Simulation summary

compound; symmetry; method; result
Ag4AuIn; Cmmm; DFT (r2SCAN); "second-order elastic constant C44 38.7 GPa; second-order elastic constant C55 44.4 GPa; second-order elastic constant C66 33.8 GPa"
SrAgTaS4; P21/m; DFT (r2SCAN); r²SCAN energy gap without spin-orbit interaction 2.26 eV